Ag2PdBr6 [#58] | HSEsol | computed Eg (direct): 1.21 eV | D_calc: 5.45 g cm⁻³ | E_compound − E_competing phases: -6 meV/atom
CaBeAs2 [#44] | HSE | computed Eg (direct): 0.61 eV
AuMo2S4Br [#25] | r2SCAN+rVV10 | computed Eg (direct): 1.76 eV
SBr2 [Cc] | r2SCAN+D4 | computed Eg (direct): 1.37 eV